DFT results

| compound | symmetry | case | method | remark | result |
|---|---|---|---|---|---|
| HfSHBr | R3m | sheet, 1 layer | MS1 | - | average electron effective mass 2.05 m_e |
| ordered SnS<sub>1.5</sub>Se<sub>0.5</sub> | Cm | As-on-S substitution (site 3 of 3), doped with 8.33% arsenic | HSE06 | - | theoretical largest energy gap near the Fermi level 0.780 eV; theoretical energy of the lowest unoccupied state relative to the highest occupied state 0.000 eV; cell spin magnetic moment 1 μ_B; maximum local spin moment 0.260 μ_B |
| Ga<sub>3</sub>AlNP<sub>3</sub> | Pmm2 | In-on-Al substitution, site fraction 1/4 | MACE-MPA-0 (machine-learned potential) | - | substitution energy E<sub>sub</sub> 1.3 eV |
| NiAlP(110) slab | F-43m | 7.7 Å thick film | HSE06 | doubtful: it includes the strain energy of another functional's geometry | surface energy per unit area 1.2 J/m² |
| AgGaSe<sub>2</sub>O<sub>8</sub> | C2/m | - | HSE06 | - | theoretical largest energy gap near the Fermi level 3.208 eV; theoretical energy of the lowest unoccupied state relative to the highest occupied state 3.208 eV |
| Sn2S3 | - | neutral Sn-on-S antisite (3-fold site) in a sheet, 30-atom cell, S-rich | r²SCAN | - | E<sub>form</sub> 3.5 eV |
| NbWSi<sub>2</sub>C<sub>4</sub> | P3m1 | neutral W vacancy defect, 32-atom cell, μ<sub>i</sub> = μ<sub>i</sub>(pure element) | r²SCAN+SOC | - | E<sub>form</sub> 1.9 eV |
| ZrMoWO<sub>8</sub> | Cm | - | HSE06 | - | strong optical absorption onset E<sub>onset</sub> at 10 μm⁻¹ 4.610 eV; R at 589 nm 12.46 %; real part of the complex refractive index at 589 nm 2.091; extinction coefficient at 589 nm 0.000; real part of the complex refractive index at 193 nm 2.045; extinction coefficient at 193 nm 1.152 |
| Ta2Nb3C2N3 | P3m1 | - | HISS | - | electronic DOS in a window of about ±0.4 eV centered on the Fermi energy 0.359 states/eV per atom |
| Pd3InSn2 | Cmcm | (110) surface, 12.2 Å film | r²SCAN | - | electronic DOS in a window of about ±0.2 eV centered on the Fermi energy 0.470 states/eV per atom |
| Ba<sub>2</sub>MgAu<sub>6</sub>Si | R-3m | - | PBEsol | - | electronic DOS in a window of about ±0.4 eV centered on the Fermi energy 0.409 states/eV per atom |
| Mg<sub>2</sub>Pd<sub>4</sub>AuBi(11-20) slab | R-3m | 4.5 Å thick film | r²SCAN+SOC | doubtful: it includes the strain energy of another functional's geometry | surface energy per unit area 0.9 J/m² |